Simulation summary

Within DFT (LDA), GaMg$_2$ (P4/nmm) (in the unit cell of Mg$_2$Si) is found to have a density of states within about 0.2 eV of the Fermi level of 0.379 states/eV per atom. Sn$_2$ZnNiO$_6$ (R3) was studied in DFT-PBEsol, where its bulk modulus equals 172 GPa. Within DFT-r2SCAN, Al5P3As2 (R3m) is found to have a volume of 21 Å³ per atom. rhombohedral Al₄S₂SeTe (R3m) was studied in HSE06+D3(BJ), where its lowest optical phonon at the zone centre (negative if imaginary) equals 26.32 cm⁻¹. Al$_4$SiO$_8$ (C2/m) was studied in DFT-HSE06, where its computed band gap equals 6.6 eV. In experiments on Al4SiO8 (mullite, Pbam), the band gap is 7.7 eV (single crystal, electron energy loss). Within SevenNet-l3i5 (machine-learned potential), CdAuNiSr (R3m) (+3% (11-20) biaxial strain) is found to have an energy relative to the unstrained cell of 8.973 meV/atom and a mean in-plane stress, positive in tension of 1.921 GPa. Within DFT-HSE06, Al$_4$ZnP$_4$S (R3m) (in the unit cell of ZnGa$_4$P$_4$S) is found to have a computed band gap of 2.3 eV. Mn$_2$NbTa (P4/mmm) was studied in r2SCAN+rVV10, where its volume equals 14 Å³ per atom. Within DFT-PBEsol, τ-AlMn (P4/mmm) (-1.6% (110) biaxial strain) is found to have a density of states within about 0.2 eV of the Fermi level of 0.545 states/eV per atom, a mean Fermi velocity of 4.563 10⁵ m/s, a spin polarisation near the Fermi level of -39.81 %, a largest spin moment on one atom of 2.254 μB, an energy relative to the unstrained cell of 4.849 meV/atom and a mean in-plane stress, positive in tension of -3.748 GPa. Measurements on unstrained AlMn (τ, P4/mmm) find an ordered moment of 1.94 μB (for Mn). MoW$_2$Ta (Immm) was studied in DFT-r2SCAN, where its lowest optical phonon at the zone centre (negative if imaginary) equals 154.8 cm⁻¹. Within r2SCAN+D3(BJ), TiSn3S6Te2 (P3m1) is found to have a lowest optical phonon at the zone centre (negative if imaginary) of 16.05 cm⁻¹. LaRhPb3 (I4mm) was studied in r2SCAN-L, where its density of states within about 0.2 eV of the Fermi level equals 0.404 states/eV per atom. Sc2TiRh3 (Cmmm) was studied in DFT-HSE06, where its computed band gap equals 0.0 eV. InAu$_2$CuSb$_2$ (P-4m2) (in the unit cell of AgAu$_2$InSb$_2$) was studied in DFT-HSE06, where its density of states within about 0.2 eV of the Fermi level equals 0.271 states/eV per atom. Within PET-MAD-S 1.6 (machine-learned potential), ZnTiGa2 (P4/mmm) is found to have a volume of 15 Å³ per atom. Within DFT-r2SCAN, AgCuIn2Se2Te2 (C2) is found to have a volume of 29 Å³ per atom. Within DFT (LDA), 3R-WS$_2$ (applied [11-20]–[1-100] shear of +3.6%) is found to have a computed band gap of 1.1 eV. As measured, unstrained WS2 (3R, R3m) has an optical gap of 2.07 eV. Within PBEsol+DMFT, Au$_2$MoTa (Pmmm) is found to have a largest lasting moment of a d shell in the paramagnet of 0.234 μB, a largest instantaneous moment of a d shell of 1.789 μB and a mass enhancement of the quasiparticles of 1.106. Within r2SCAN+rVV10, Ta2CSeTe (Cm) is found to have a volume of 18 Å³ per atom. BaIrRhC2 (I-4m2) (on the lattice of BaIrRhB2) was studied in DFT-PBEsol, where its resistivity at 300 K equals 105 μΩ cm. Ge$_3$Ga$_3$Sb$_3$Se$_2$S (P31m) was studied in PBEsol+D3(BJ) (remark: doubtful: it relaxed to a cell whose proportions differ from the given one's by over 8%), where its volume equals 24 Å³ per atom. SrNa$_2$SbH (P4/mmm) was studied in vdW-DF2, where its volume equals 25 Å³ per atom. Within DFT-r2SCAN, Ta$_3$VCN$_3$ (P3m1) (in the unit cell of VW$_3$CN$_3$) is found to have a resistivity at 300 K of 27 μΩ cm. W$_2$GaCuO$_6$ (R3) was studied in DFT-r2SCAN, where its volume equals 10 Å³ per atom. Within MGGAC, Zn$_2$CdBeSe$_4$ (R3m) is found to have a mean electron mass of 0.20 electron masses. ZnMgBa (P4/nmm) was studied in DFT (LDA), where its volume equals 28 Å³ per atom. Within DFT-r2SCAN, 2H-YCuO2 (P63/mmc) (+0.8% biaxial strain in the (10-10) plane) is found to have a computed smallest direct gap of 3.061 eV. Bi$_2$Eu$_3$ (P-3m1) was studied in PBEsol+U, where its net moment equals 4.2 μB per atom. Within DFT-HSE06, Zn$_4$HgCdSe$_2$Te$_4$ (C2) is found to have a highest zone-centre vibration of the computed cell of 196.2 cm⁻¹ and an energy of mixing from HgZn2SeTe2 and CdZn2SeTe2 in the Imm2 structure of 0.045 meV/atom. GaInLa$_2$ (P4/mmm) was studied in DFT-r2SCAN, where its lowest optical phonon at the zone centre (negative if imaginary) equals 73.11 cm⁻¹. Within DFT-r2SCAN, ZrKF$_5$ (Immm) (-1% (001) biaxial strain) is found to have a lattice constant a of 4.146 Å, a lattice constant b of 7.343 Å, a lattice constant c of 9.124 Å, a density of 2.694 g/cm³, a mean distance to the nearest neighbour of 2.081 Å and a shortest distance from Zr to its first shell of neighbours of 1.973 Å. BaTe (P6$_3$/mmc) was studied in DFT-r2SCAN, where its elastic constant C33 equals 69.67 GPa, its elastic constant C44 equals 18.43 GPa, its Poisson's ratio (Hill average) equals 0.271, its longitudinal speed of sound in a polycrystal equals 3.193 km/s, its transverse speed of sound in a polycrystal equals 1.789 km/s and its elastic Debye temperature equals 168.2 K.